When a surface W atom (bonded to 10 W, and to Si of the adsorbate; level with the adsorbate-free surface's top heavy atom) beside reacted SiF4 (split into F3Si (on W) and F (on W)) on clean W(110) surface (areal coverage of 0.88 per square nanometer) is calculated with RPBE ΔSCF on r2SCAN+rVV10 geometries (remark: its lab check passed, but had no case like this; other products may be lower), the W 4f7/2 XPS peak position on a Fermi-referenced binding-energy scale calibrated with one measured line is 30.88 eV and the W 4f7/2 binding energy shift relative to the substrate peak is -0.51 eV. We ran LAK ΔSCF on r2SCAN geometries on a W atom (bonded to 2 O at 2.18 to 2.35 Å and 7 W at 2.59 to 3.15 Å; 2.7 Å from the defect's centre; in the electrode's outer plane) at a W vacancy (in the electrode's outer plane) in a stack of monoclinic HfO2(010) between W(110) electrodes with 5.6 more O per nm² (remark: atoms' shifts narrowly missed their lab check; one small model of the interface) and found that its Fermi-level-referenced W 4f7/2 binding energy (calibrated with one measured line) is 31.42 eV and its W 4f core-level shift (CLS) referenced to the mean binding energy within the electrode in the absence of the defect is 0.26 eV. We ran PBEsol ΔSCF on r2SCAN+rVV10 geometries on a W atom (in F4W; bonded to 4 F, and to N of the surface) of reacted WF6 (split into F4W (on N and Si) and 2 × F (on Si)) on bare β-Si3N4(0001) (coverage 0.67 per nm²) (remark: its lab check passed, but had no case like this; the surface is metastable, as it has a lower form; its calibration, in a metal, may not carry over; other products may be lower; less sure, as electrons probably drifted into a level that the hole pulls down; functionals disagree widely; less sure for a transition metal in a compound) and found that its W 4f7/2 core-level binding energy (CLBE, from the surface's pre-adsorption vacuum level, aligned to one measured peak) is 41.24 eV. We ran HSE06 ΔSCF on r2SCAN+rVV10 geometries on a W atom (bonded to 2 H and 10 C) of gaseous bis(cyclopentadienyl)dihydridotungsten (WCp2H2) (one molecule in free space) (remark: its lab check passed, but lacked some of these elements; its calibration, in a metal, may not carry over; less sure for a transition metal in a compound) and found that its W 4f7/2 photoelectron peak position on a vacuum-referenced binding-energy scale calibrated with one experimental line is 37.24 eV. We ran RPBE ΔSCF on r2SCAN+rVV10 geometries on a W atom (in C5O5W; bonded to 5 C, and to Al and Ni of the surface) of reacted W(CO)6 (split into C5O5W (on Al and Ni) and CO (on Ni)) on clean (110) surface of NiAl (areal coverage of 1.08 per square nanometer) (remark: its lab check passed, but had no case like this; its calibration, in a metal, may not carry over; other products may be lower; less sure for a transition metal in a compound) and found that its W 4f7/2 XPS peak position on a Fermi-referenced binding-energy scale calibrated with one measured line is 31.36 eV. We ran r2SCAN ΔSCF on a W atom (bonded to 1 H at 2.02 Å, 1 O at 2.05 Å and 8 W at 2.62 to 3.43 Å; bonded to the added H; in the electrode's outer plane that the polarization points towards) at H on O's site (1.1 Å outside the electrode's outer plane that the polarization points towards) in a stack of orthorhombic Hf0.5Zr0.5O2 sandwiched between W(001) electrodes with 6.0 additional O atoms/nm² (remark: atoms' shifts narrowly missed their lab check; one small model of the interface; the stack has a lower, rebuilt form; includes a wider rearrangement of the stack) and found that its Fermi-level-referenced W 4f7/2 binding energy (calibrated with one measured line) is 31.17 eV and its W 4f core-level shift (CLS) referenced to the mean binding energy within the electrode in the absence of the defect is 0.18 eV. We ran LAK ΔSCF on r2SCAN geometries on a W atom (bonded to 1 O at 2.48 Å, 1 Si at 2.53 Å and 9 W at 2.74 to 3.27 Å; in the electrode's outer plane) in a stack of W(110)/a-SiO2/W(110) stack with 1.8 extra O atoms per nm² (remark: atoms' shifts narrowly missed their lab check; one small model of the interface; the stack has a lower, rebuilt form) and found that its Fermi-level-referenced W 4f7/2 binding energy (calibrated with one measured line) is 31.20 eV and its E_B(W 4f) − mean E_B(W 4f, electrode interior) is 0.02 eV. When a W atom (in F5W; bonded to 5 F, and to 2 Al of the surface) of reacted WF6 (split into F5W (on Al) and F (on Al)) on clean Al(111) surface (areal coverage of 0.91 per square nanometer) is calculated with PBEsol ΔSCF on r2SCAN+rVV10 geometries (remark: its lab check passed, but had no case like this; its calibration, in a metal, may not carry over; other products may be lower; less sure for a transition metal in a compound), the W 4f7/2 XPS peak position on a Fermi-referenced binding-energy scale calibrated with one measured line is 32.97 eV. When a W atom (bonded to 6 F, and to O of the surface) of intact adsorbed WF6 on HfO2 (amorphous, 6.7 surface OH per nm²) (areal coverage of 0.84 per square nanometer) is calculated with r2SCAN ΔSCF on r2SCAN+rVV10 geometries (remark: its lab check passed, but had no case like this; one small patch, and a learned potential made the glass; partly dissociated, with a bond stretched by over 18%; its calibration, in a metal, may not carry over; a bond of the surface opens; less sure, as electrons probably drifted into a level that the hole pulls down; functionals disagree widely; less sure for a transition metal in a compound), the W 4f7/2 core-level binding energy (CLBE, from the surface's pre-adsorption vacuum level, aligned to one measured peak) is 41.61 eV. When a W atom (in C5O5W; bonded to 5 C, and to 3 Ru of the surface) of reacted W(CO)6 (split into C5O5W (on Ru) and CO (on Ru)) on clean Ru(0001) surface (areal coverage of 0.99 per square nanometer) is calculated with r2SCAN ΔSCF on r2SCAN+rVV10 geometries (remark: its lab check passed, but had no case like this; its calibration, in a metal, may not carry over; other products may be lower; less sure for a transition metal in a compound), the W 4f7/2 XPS peak position on a Fermi-referenced binding-energy scale calibrated with one measured line is 31.07 eV. We ran RPBE ΔSCF on r2SCAN+rVV10 geometries on a W atom (bonded to 6 C, and to Si of the surface) of intact adsorbed W(CO)6 on clean Si-Co-Si trilayer-terminated CoSi2(111) (areal coverage of 0.91 per square nanometer) (remark: its lab check passed, but had no case like this; partly dissociated, with a bond stretched by over 18%; its calibration, in a metal, may not carry over; at best metastable, as a reacted form is lower; less sure for a transition metal in a compound) and found that its W 4f7/2 XPS peak position on a Fermi-referenced binding-energy scale calibrated with one measured line is 31.42 eV. We ran HSE06 ΔSCF on r2SCAN+rVV10 geometries on a W atom (in F5W; bonded to 5 F, and to 2 O of the surface) of reacted WF6 (split into F5W (on O and Zr) and F (on Zr)) on clean m-ZrO2(-111) (areal coverage of 0.75 per square nanometer) (remark: its lab check passed, but had no case like this; its calibration, in a metal, may not carry over; other products may be lower; less sure, as electrons probably drifted into a level that the hole pulls down; functionals disagree widely; less sure for a transition metal in a compound) and found that its W 4f7/2 core-level binding energy (CLBE, from the surface's pre-adsorption vacuum level, aligned to one measured peak) is 42.76 eV.